Calculated properties

At the GGA-PBEsol level, cubic Lu₃YO in Pm3̄m, #221 (at 0.5 GPa) shows a lowest optical phonon frequency at Γ (imaginary shown as negative) of 110.3 cm^-1.
According to PET-OMAD-S (machine-learned potential), rhombohedral Zr₃Nb₃N₄ in R32, #155 has a lowest optical phonon frequency at Γ (imaginary shown as negative) of 160.6 cm^-1.
According to r2SCAN+rVV10, trigonal TiSnPtSe₆ in P312, #149 (at 3 GPa) has a lowest optical phonon frequency at Γ (imaginary shown as negative) of -77.50 cm^-1.
According to GGA-PBEsol, orthorhombic Zr₂AuP in Amm2, #38 has a lowest optical phonon frequency at Γ (imaginary shown as negative) of 106.0 cm^-1, a total EPC strength λ of 0.763 and an electronic mean free path ℓ at room temperature of 2.353 nm.